Simulation summary

[PBEsol + transition-state theory with r²SCAN vibrations] Al vacancy on the Al-terminated (101) surface of D0_22 Al3V, ideal bulk truncation, energetically most favorable termination (remark: the same calculation in r2SCAN missed its lab check on pure metals' adatoms; a lower form of the defect may exist; this ideal face wouldn't be stable in equilibrium): log10 of the defect's own diffusion coefficient in cm²/s at 300 °C (along [010]) = -8.6, log10 of the surface mass-transport diffusivity δD in cm³/s at 100 °C (along [010], stoichiometric crystal) = -25.0, log10 of the surface mass-transport diffusivity δD in cm³/s at 300 °C (along [010], stoichiometric crystal) = -20.0, log10 of the surface mass-transport diffusivity δD in cm³/s at 400 °C (along [010], stoichiometric crystal) = -18.6